Hf incorporated on the Pb sublattice (HfPb) in rock-salt lead monoselenide (6.25% Hf-doped) was studied in DFT-HSE06 (remark: doubtful: the moment doesn't fit the electron count, so bands are partly filled on this k-mesh), where its calculated largest energy gap near the Fermi level equals 1.119 eV, its calculated electronic gap between occupied and empty levels equals 0.000 eV, its net spin magnetisation per cell equals 0.772 Bohr magnetons and its max. atomic spin moment m_s equals 0.079 Bohr magnetons. Experimentally, undoped PbSe (Fm-3m) has a band gap of 0.28 eV (300 K). Within DFT-HSE06, Au incorporated on the Hg sublattice (AuHg) in wurtzite-stannite Ag₂HgSnSe₄ (1 in every 4 substituted) is found to have a calculated largest energy gap near the Fermi level of 0.339 eV and a calculated electronic gap between occupied and empty levels of 0.000 eV. Within DFT-r2SCAN, Ru incorporated on the Nb sublattice (RuNb) in monoclinic aluminum orthoniobate (1 in every 6 substituted) is found to have a calculated largest energy gap near the Fermi level of 1.395 eV and a calculated electronic gap between occupied and empty levels of 1.395 eV. Within HSE06+D3, Al₂S₂ClBr (space group No. 8) is found to have a calculated largest energy gap near the Fermi level of 4.442 eV and a calculated electronic gap between occupied and empty levels of 4.442 eV.